First-principles data

Compound	Symmetry	System	Method	Remark	Result
monoclinic HfO2	P21/c	Si on Hf's site next to Si on Hf's site, charge +1, spin 1/2, about C1 symmetry, nucleus: Si with 4 O at 1.65 to 1.71 Å, part of the defect, 3.2 Å from the atom with the most spin	HSE	-	spin density integrated over the atom's Voronoi cell 0.000 electrons
zinc blende Si0.5Ge0.5	F-43m	Tc replacing Si (Tc_Si), an ordered alloy, charge 0, spin 1/2, about D2d symmetry, nucleus: Ge with 3 Si at 2.40 to 2.41 Å and 1 Tc at 2.42 Å, 2.42 Å from the atom with the most spin, mean of 4 alike	HSE	-	spin density integrated over the atom's Voronoi cell -0.025 electrons; s-orbital spin population in the atom's PAW sphere -0.006 electrons; N_p↑ − N_p↓ in the atom's PAW sphere -0.027 electrons; N_d↑ − N_d↓ in the atom's PAW sphere 0.006 electrons
corundum (Al2O3)	-	Na replacing Al (Na_Al), charge -1, spin 1/2, about C1 symmetry, nucleus: Al with 6 O at 1.78 to 2.03 Å, 1.96 Å from the atom with the most spin	PBEsol on HSE06 geometries	-	spin density integrated over the atom's Voronoi cell -0.004 electrons
4H-SiC	-	Be replacing C (Be_C), 4H polytype, charge -1, spin 1/2, on the quasi-cubic site of C, about Cs symmetry, nucleus: Si with 4 C at 1.88 to 1.90 Å, 4.76 Å from the atom with the most spin, mean of 2 alike	PBEsol on HSE06 geometries	-	spin density integrated over the atom's Voronoi cell 0.015 electrons
c-Si	-	Al–Se defect pair (Al_Si–Se_Si), charge 0, spin 1/2, about C3v symmetry, nucleus: Si with 4 Si at 2.36 Å, 4.5 Å from the atom with the most spin, mean of 3 alike	DD-PBE0 on HSE06 geometries	probably depends on the cell's size	spin density integrated over the atom's Voronoi cell 0.001 electrons
sinoite (Si2N2O)	-	C–N defect pair (C_N–N_O), charge +1, spin 1/2, about C1 symmetry, nucleus: Si with 3 N at 1.65 to 1.71 Å and 1 C at 1.83 Å, 1.71 Å from the atom with the most spin	DD-PBE0 on HSE06 geometries	-	spin density integrated over the atom's Voronoi cell 0.036 electrons
rutile TiO2	-	Ru replacing Ti (Ru_Ti), charge +3, spin 1/2, about Cs symmetry, nucleus: Ti with 6 O at 1.84 to 2.11 Å, 3.09 Å from the atom with the most spin, mean of 2 alike	r2SCAN on HSE06 geometries	-	spin density integrated over the atom's Voronoi cell 0.015 electrons
HfZrO4	Pc	La on Hf's site next to a vacancy of O, polar orthorhombic phase, Hf and Zr in alternate (001) planes, charge -2, spin 1/2, on the O site with 2 Hf and 1 Zr at a mean 2.11 Å, about C1 symmetry, nucleus: Zr with 7 O at 2.04 to 2.33 Å, 6.19 Å from the atom with the most spin	DD-PBE0 on HSE06 geometries	-	spin density integrated over the atom's Voronoi cell 0.085 electrons
HfSiO4	I41/amd	Al–La defect pair (Al_Si–La_Hf), charge -1, spin 1/2, about C1 symmetry, nucleus: Hf with 8 O at 2.05 to 2.30 Å, 2.05 Å from the atom with the most spin	PBEsol on HSE06 geometries	-	spin density integrated over the atom's Voronoi cell -0.009 electrons
zinc-blende GaAs	F-43m	Zn on Ga's site next to a vacancy of As, charge -1, spin 1/2, about Cs symmetry, nucleus: Ga with 3 As at 2.51 to 2.64 Å and 1 Ga at 2.88 Å, 3.55 Å from the atom with the most spin, mean of 2 alike	HSE	this charge is never the stable one	spin density integrated over the atom's Voronoi cell 0.045 electrons; s-orbital spin population in the atom's PAW sphere 0.015 electrons; N_p↑ − N_p↓ in the atom's PAW sphere 0.009 electrons; N_d↑ − N_d↓ in the atom's PAW sphere 0.007 electrons
low quartz (SiO2)	-	As–Sn defect pair (As_Si–Sn_Si), charge 0, spin 1/2, about C1 symmetry, nucleus: Si with 4 O at 1.61 to 1.62 Å, 3.15 Å from the atom with the most spin	r2SCAN on HSE06 geometries	this charge is never the stable one	spin density integrated over the atom's Voronoi cell 0.010 electrons
cubic diamond (C)	-	Be–N defect pair (Be_C–N_C), charge +1, spin 1, about C3v symmetry, nucleus: C with 3 C at 1.49 to 1.51 Å and 1 Be at 1.71 Å, with the most spin, mean of 3 alike	r2SCAN on HSE06 geometries	-	spin density integrated over the atom's Voronoi cell 0.226 electrons
rutile SnO2	P42/mnm	Zn on Sn's site, charge -1, spin 1/2, about Cs symmetry, nucleus: Sn with 6 O at 2.01 to 2.08 Å, 4.69 Å from the atom with the most spin	r2SCAN on HSE06 geometries	-	spin density integrated over the atom's Voronoi cell -0.001 electrons
cubic Y2O3	-	Ca–N defect pair (Ca_Y–N_O), charge -1, spin 1/2, on the Y site with 6 O at a mean 2.28 Å, about C1 symmetry, nucleus: Y with 5 O at 2.25 to 2.37 Å and 1 N at 2.30 Å, 2.3 Å from the atom with the most spin	PBEsol on HSE06 geometries	-	spin density integrated over the atom's Voronoi cell -0.003 electrons
A-type La2O3	-	Sc replacing La (Sc_La), charge +1, spin 1/2, about Cs symmetry, nucleus: La with 7 O at 2.33 to 2.71 Å, 5.25 Å from the atom with the most spin, mean of 2 alike	DD-PBE0 on HSE06 geometries	-	spin density integrated over the atom's Voronoi cell 0.000 electrons
wurtzite AlN	-	Ni replacing Al (Ni_Al), charge +1, spin 1, about C3v symmetry, nucleus: Al with 4 N at 1.88 to 1.90 Å, 3.14 Å from the atom with the most spin, mean of 6 alike	r2SCAN on HSE06 geometries	may be spin-contaminated	spin density integrated over the atom's Voronoi cell 0.008 electrons
wurtzite GaN	P63mc	As on N's site next to P on N's site, charge +1, spin 1/2, about C1 symmetry, nucleus: P with 4 Ga at 2.23 to 2.28 Å, part of the defect, 3.0 Å from the atom with the most spin	PBEsol on HSE06 geometries	-	spin density integrated over the atom's Voronoi cell 0.226 electrons
β-Si3N4	-	C–Hf defect pair (C_Si–Hf_Si), charge -1, spin 1/2, about Cs symmetry, nucleus: C with 3 N at 1.38 to 1.46 Å, part of the defect and with the most spin	r2SCAN on HSE06 geometries	-	spin density integrated over the atom's Voronoi cell 0.634 electrons
monoclinic ZrO2	P21/c	Nb on Zr's site next to Sr on Zr's site, charge 0, spin 1/2, about C1 symmetry, nucleus: Nb with 7 O at 1.83 to 2.30 Å, part of the defect, 3.92 Å from the atom with the most spin	r2SCAN on HSE06 geometries	this charge is never the stable one	spin density integrated over the atom's Voronoi cell 0.000 electrons
ZrSiO4	I41/amd	Zr vacancy (V_Zr), charge -1, spin 1/2, about C1 symmetry, nucleus: Si with 4 O at 1.58 to 1.66 Å, 3.25 Å from the atom with the most spin	DD-PBE0 on HSE06 geometries	this charge is never the stable one; the state is in doubt	spin density integrated over the atom's Voronoi cell 0.000 electrons